Compound  System  Method  Remark  Result
Ge(111), with one H on each top Ge atom  etch step (*Ge)3GeF + HCl(g) → (*Ge)2GeClF + *GeH (HCl breaking the Ge-Ge back bond), 1.25 nm² cell  r2SCAN+rVV10  -  outward dipole moment of the cell at the TS relative to the unreacted surface -0.08 e Å; net charge on the reacting Cl atom at the transition state from Hirshfeld population analysis -0.07 e; net charge on the reacting H atom at the transition state from Hirshfeld population analysis -0.01 e; Δμz per cell (surface with adsorbed products − initial surface, z pointing out of the surface) -0.10 e Å
β-Si3N4(0001) with 6.0 NH2 and 6.0 NH per nm²  etch step (*N)2(*NH)Si(OH) + HF(g) + H2O(g) → (*N)2(*NH)SiF + H2O(g) + H2O(g) (HF replacing OH, with H2O as the proton's relay), 1.50 nm² cell  r2SCAN+rVV10  -  outward dipole difference per cell, μ_final − μ_initial, between the surfaces after and before the step, with any gaseous product desorbed 0.06 e Å
H-Si(100) surface (2×1, 1 H on each dimer atom)  etch step (*Si)2(*SiH)SiF + HF(g) + H2O(g) → (*Si)2SiF2 + *SiH2 + H2O(g) (HF breaking the Si-Si dimer bond, with H2O as the proton's relay; doped with P; P in place of a subsurface Si, two bonds from the site), 1.18 nm² slab model  r2SCAN+rVV10  a state is metallic, and so sensitive to the k-mesh; the saddle covers only part of the step  outward dipole moment of the cell at the TS relative to the unreacted surface 0.44 e Å; net charge on the reacting F atom at the transition state from Hirshfeld population analysis -0.16 e; net charge on the reacting O atom at the transition state from Hirshfeld population analysis -0.08 e
α-quartz SiO₂(0001) slab terminated with 9.7 fluorine atoms per nm²  etch step (*O)2SiF2 + H2O(g) → (*O)SiF2(OH) + *OH (H2O breaking the Si-O back bond), 1.44 nm² slab model  r2SCAN+rVV10  -  outward dipole moment of the cell at the TS relative to the unreacted surface 0.15 e Å; Δμz per cell (surface with adsorbed products − initial surface, z pointing out of the surface) 0.24 e Å
bare Si0.5Ge0.5(100), with buckled dimers (p(2×2))  etch step Br2(g) → Br (on 1 Ge) + Br (on 1 Si) (Br2 breaking its Br-Br bond), 1.22 nm² slab model  r2SCAN+rVV10  one random arrangement of the alloy  Δμz per cell (surface with adsorbed products − initial surface, z pointing out of the surface) -0.23 e Å
amorphous Ta₂O₅ surface with 4.7 OH groups per square nanometer  reaction O-H* + HfCp(NMe2)3 → O-Hf(C5H5)(NMe2)2* + HNMe2 (first ligand exchange), lateral cell size 1.27 nm²  r2SCAN+rVV10  one patch of a glass that a learned potential made  shift in the cell's dipole toward the vacuum after the step and purge of any gaseous product, referenced to the pre-step surface 0.33 e Å
(NH₂ + H)/AlN(101̄0) (1 NH₂ per top Al site, 1 H per top N site)  etch step *Al + *NH2 + HCl(g) → *Al-Cl + NH3(g) (HCl turning NH2 into NH3), 0.93 nm² slab model  r2SCAN+rVV10  -  outward dipole difference per cell, μ_final − μ_initial, between the surfaces after and before the step, with any gaseous product desorbed -0.23 e Å
amorphous Si₂N₂O surface with 1.7 NH₂/nm², 3.4 OH/nm² and 3.4 NH/nm²  etch step (*NH)2(*O)Si(OH) + HF(g) + NH3(g) → (*NH)2(*O)SiF + H2O(g) + NH3(g) (HF replacing OH, with NH3 as the proton's relay), site: Si, initial bonds: O 1.62 Å, O 1.66 Å, N 1.70 Å, N 1.73 Å, bond broken: 1.62 Å, cell area: 1.18 nm²  r2SCAN+rVV10  one patch of a glass that a learned potential made; one site of one small amorphous model; the saddle covers only a later part of the step; the surface is metastable, as it has a lower form  outward dipole moment of the cell at the TS relative to the unreacted surface 0.40 e Å; net charge on the reacting Si atom at the transition state from Hirshfeld population analysis 0.51 e; net charge on the reacting O atom at the transition state from Hirshfeld population analysis -0.19 e; net charge on the reacting F atom at the transition state from Hirshfeld population analysis -0.22 e; net charge on the reacting N atom at the transition state from Hirshfeld population analysis -0.19 e
clean GaP(110)  reaction Si (adatom) + Ga (top layer) → Si (top layer) + Ga (adatom) (incorporation of an adatom), 1.25 nm² cell  r2SCAN+rVV10  -  change in the cell's outward dipole (with Si in the top layer, and the Ga atom that it displaced as an adatom nearby, from the slab with Si as an adatom) 0.04 e Å
clean (110)-oriented InP surface  reaction P2(g) → P2* (adsorption of a growth species), lateral cell size 1.47 nm²  r2SCAN+rVV10  -  change in the cell's outward dipole (with the molecule adsorbed, from the slab before adsorption) -0.22 e Å
adsorbate-free GaN(101̄0)  etch step *NH2 + *NH → *N + NH3(g) (NH3 forming from NH2 and a neighbouring NH; once the site has reacted with 3 HF), 0.99 nm² slab model  r2SCAN+rVV10  -  outward dipole moment of the cell at the TS relative to the unreacted surface -0.11 e Å; vacuum-aligned highest occupied level of the product slab, free of gaseous products -7.65 eV; E_LUMO − E_vac of the slab (after the step, any gaseous product desorbed) -5.90 eV; outward dipole difference per cell, μ_final − μ_initial, between the surfaces after and before the step, with any gaseous product desorbed -0.38 e Å
clean Si(001)-2×1, strained by −3.0% in its plane  reaction Sb (adatom) + Si (top layer) → Sb (top layer) + Si (adatom) (incorporation of an adatom), lateral cell size 2.22 nm²  r2SCAN+rVV10  -  change in the cell's outward dipole (with Sb in the top layer, and the Si atom that it displaced as an adatom nearby, from the slab with Sb as an adatom) -0.03 e Å
adsorbate-free MgO(100)  etch step COF2(g) → COF (on 1 Mg and 1 O) + F (on 2 Mg) (COF2 breaking its C-F bond), 1.41 nm² slab model  r2SCAN+rVV10  the product is barely a minimum  Δμz per cell (surface with adsorbed products − initial surface, z pointing out of the surface) -0.62 e Å
(0001)-oriented 4H-SiC whose topmost Si atoms each carry one OH  etch step (*C)3Si(OH) + HCl(g) → (*C)3SiCl + H2O(g) (HCl replacing OH), 0.98 nm² slab model  r2SCAN+rVV10  on the hexagonally stacked one of this polytype's two terraces  outward dipole difference per cell, μ_final − μ_initial, between the surfaces after and before the step, with any gaseous product desorbed -0.09 e Å
hydrogen-terminated 4H-SiC(0001) surface  neutral Ga atom on Si's site, lateral cell size 0.98 nm²  r2SCAN+rVV10  -  change in the cell's outward dipole (with Ga in the top atomic layer, from the slab with Ga in the fifth atomic layer) -0.09 e Å; change in the cell's outward dipole (with Ga in the top atomic layer, without that site's H, from the slab with Ga in the fifth atomic layer) 0.11 e Å